According to DFT-r2SCAN, Au<sub>2</sub>AgRhSr<sub>8</sub> (P2/m, monoclinic) (remark: metallic, and in good metals electrons carry most of the heat) has a B/G of 2.27, a longitudinal speed of sound of 2.80 km s⁻¹, a transverse acoustic velocity of 1.47 km s⁻¹, a mean acoustic wave velocity of 1.65 km s⁻¹, a Debye temperature θ<sub>D</sub> of 142 K and a minimum phonon thermal conductivity of 0.27 W/m·K.
According to r2SCAN+rVV10, C<sub>20</sub>H<sub>22</sub>Ag<sub>2</sub>F<sub>12</sub>O<sub>4</sub>S<sub>4</sub> (P-1, triclinic) has a B/G of 2.24, a longitudinal speed of sound of 3.13 km s⁻¹, a transverse acoustic velocity of 1.66 km s⁻¹, a mean acoustic wave velocity of 1.85 km s⁻¹, a Debye temperature θ<sub>D</sub> of 250 K and a minimum phonon thermal conductivity of 0.74 W/m·K.
According to r2SCAN+rVV10, C<sub>7</sub>H<sub>11</sub>NO<sub>7</sub> (P2<sub>1</sub>, monoclinic) has a B/G of 2.47, a longitudinal speed of sound of 4.31 km s⁻¹, a transverse acoustic velocity of 2.21 km s⁻¹, a mean acoustic wave velocity of 2.48 km s⁻¹, a Debye temperature θ<sub>D</sub> of 363 K and a minimum phonon thermal conductivity of 1.2 W/m·K.
According to r2SCAN+U, FeNa<sub>3</sub>O<sub>3</sub> (P2<sub>1</sub>/c, monoclinic) has a B/G of 2.03, a longitudinal speed of sound of 6.04 km s⁻¹, a transverse acoustic velocity of 3.30 km s⁻¹, a mean acoustic wave velocity of 3.68 km s⁻¹, a Debye temperature θ<sub>D</sub> of 460 K and a minimum phonon thermal conductivity of 1.2 W/m·K.
According to DFT-r2SCAN, RuY<sub>2</sub>LaSr (P4/mmm, tetragonal) (remark: metallic, and in good metals electrons carry most of the heat) has a B/G of 2.08, a longitudinal speed of sound of 3.80 km s⁻¹, a transverse acoustic velocity of 2.06 km s⁻¹, a mean acoustic wave velocity of 2.29 km s⁻¹, a Debye temperature θ<sub>D</sub> of 210 K and a minimum phonon thermal conductivity of 0.41 W/m·K.
According to DFT-r2SCAN, K2Sm2IrO7 (R-3c) has a B/G of 2.04, a longitudinal speed of sound of 4.75 km s⁻¹, a transverse acoustic velocity of 2.59 km s⁻¹, a mean acoustic wave velocity of 2.89 km s⁻¹, a Debye temperature θ<sub>D</sub> of 353 K and a minimum phonon thermal conductivity of 0.93 W/m·K.
According to DFT-r2SCAN, Ga<sub>2</sub>Mg<sub>2</sub>Ca<sub>2</sub>Sr (R-3m, rhombohedral) (remark: metallic, and in good metals electrons carry most of the heat) has a B/G of 1.27, a longitudinal speed of sound of 4.60 km s⁻¹, a transverse acoustic velocity of 2.86 km s⁻¹, a mean acoustic wave velocity of 3.15 km s⁻¹, a Debye temperature θ<sub>D</sub> of 307 K and a minimum phonon thermal conductivity of 0.62 W/m·K.
At the r2SCAN+rVV10 level, Sr<sub>5</sub>BaS<sub>6</sub> (C2/m, monoclinic) shows a B/G of 1.56, a longitudinal speed of sound of 5.09 km s⁻¹, a transverse acoustic velocity of 2.99 km s⁻¹, a mean acoustic wave velocity of 3.32 km s⁻¹, a Debye temperature θ<sub>D</sub> of 325 K and a minimum phonon thermal conductivity of 0.67 W/m·K.
At the DFT-r2SCAN level, 4H-RhBaO<sub>3</sub> (remark: metallic, and in good metals electrons carry most of the heat) shows a B/G of 2.30, a longitudinal speed of sound of 5.28 km s⁻¹, a transverse acoustic velocity of 2.77 km s⁻¹, a mean acoustic wave velocity of 3.10 km s⁻¹, a Debye temperature θ<sub>D</sub> of 385 K and a minimum phonon thermal conductivity of 1.0 W/m·K.
According to r2SCAN+rVV10, NaBO<sub>4</sub>H<sub>4</sub> (P2<sub>1</sub>/c, monoclinic) has a B/G of 2.79, a longitudinal speed of sound of 4.88 km s⁻¹, a transverse acoustic velocity of 2.40 km s⁻¹, a mean acoustic wave velocity of 2.70 km s⁻¹, a Debye temperature θ<sub>D</sub> of 395 K and a minimum phonon thermal conductivity of 1.3 W/m·K.
At the r2SCAN+rVV10 level, InMnCuSe<sub>3</sub> (Cm, monoclinic) shows a B/G of 3.18, a longitudinal speed of sound of 4.01 km s⁻¹, a transverse acoustic velocity of 1.89 km s⁻¹, a mean acoustic wave velocity of 2.12 km s⁻¹, a Debye temperature θ<sub>D</sub> of 218 K and a minimum phonon thermal conductivity of 0.52 W/m·K.
At the DFT-r2SCAN level, ZnRuY<sub>2</sub>C (P4/mmm, tetragonal) (remark: metallic, and in good metals electrons carry most of the heat) shows a B/G of 1.75, a longitudinal speed of sound of 5.74 km s⁻¹, a transverse acoustic velocity of 3.27 km s⁻¹, a mean acoustic wave velocity of 3.64 km s⁻¹, a Debye temperature θ<sub>D</sub> of 406 K and a minimum phonon thermal conductivity of 0.96 W/m·K.